r²SCAN gives BaPuO3 in Pnma a CBM effective mass of 4.70 m₀.
r²SCAN+rVV10 predicts that C7H10O4S2 in Cc has a CBM effective mass of 5.80 m₀.
r²SCAN predicts that SrCaSn in P4/nmm has a CBM effective mass of 0.38 m₀.
r²SCAN predicts that indium fluoride (InF3) in Im-3 has a CBM effective mass of 0.50 m₀.
r²SCAN+U predicts that BaFe2CmO5 in P4/mmm has a CBM effective mass of 6.80 m₀.
r²SCAN predicts that CaAu2F8 in Pnnm has a CBM effective mass of 6.10 m₀.
r²SCAN+rVV10 predicts that Cs2SnI5Cl in I4mm has a CBM effective mass of 0.27 m₀.
r²SCAN+rVV10 predicts that C8H17N3O5 in P21 has a CBM effective mass of 7.30 m₀.
r²SCAN+rVV10 predicts that C13H14F2N6O2 in P-1 has a CBM effective mass of 4.20 m₀.
r²SCAN+rVV10 predicts that K2InAsCl6 in R3 has a CBM effective mass of 0.66 m₀.
r²SCAN+rVV10 predicts that C13H21BrMgO in P-1 has a CBM effective mass of 4.80 m₀.
r²SCAN+rVV10 gives C26H27NO4 in P1 a CBM effective mass of 5.90 m₀.
r²SCAN+rVV10 predicts that Ag2HgGeSe3S in Cm has a CBM effective mass of 0.11 m₀.
r²SCAN+rVV10 predicts that BiICl4 in C2/c has a CBM effective mass of 1.50 m₀.
r²SCAN+rVV10 gives Fr2Rb5O2Br3 in I4/mmm a CBM effective mass of 0.36 m₀.
r²SCAN gives Pm2O3 in P-3m1 a CBM effective mass of 0.81 m₀.
r²SCAN gives the rubidium sodium neptunium oxide Rb2NaNp3O12 in R-3m a CBM effective mass of 48.00 m₀.
r²SCAN+rVV10 predicts that C22H20Br2N4O6S2 in P-1 has a CBM effective mass of 11.00 m₀.
r²SCAN+rVV10 predicts that C14H12Br2N2Pb in C2/c has a CBM effective mass of 22.00 m₀.
r²SCAN+rVV10 predicts that the thallium yttrium plutonium selenide Tl3Y2PuSe6 in C2/m has a CBM effective mass of 12.00 m₀.
r²SCAN predicts that FrLiCm2O4 in Cmcm has a CBM effective mass of 0.76 m₀.
r²SCAN gives the barium strontium molybdenum oxide Ba2SrMoO6 in I4/m a CBM effective mass of 1.00 m₀.
r²SCAN gives Y3NS3 in Pnma a CBM effective mass of 0.56 m₀.
r²SCAN predicts that Ca3Ir(CN)3 in P63/m has a CBM effective mass of 0.72 m₀.